DFT results

A Ga atom (neighbours O at 1.87, 1.90 and 1.91 Å; nearest metal Zn at 2.81 Å; 1.32 Å from the defect) with the most spin in its sphere at an O vacancy (charge +1; the missing O was bonded to 2 In and 1 Ga; nearest metals Ga at 1.3 Å, In at 2.3 Å, In at 3.0 Å, Zn at 3.1 Å and Zn at 3.6 Å) in amorphous InGaZnO4 (cooled at 270 K/ps) was studied in DFT-r2SCAN (remark: a learned potential made the glass; it may ionize in a larger cell; this form is never the stable one in HSE06), where its l = 0 component of the spin population in the atom's PAW augmentation sphere equals 0.149 electrons, its p component of the local spin magnetization in the PAW sphere equals 0.112 electrons and its d-orbital spin population in the atom's PAW sphere equals -0.004 electrons.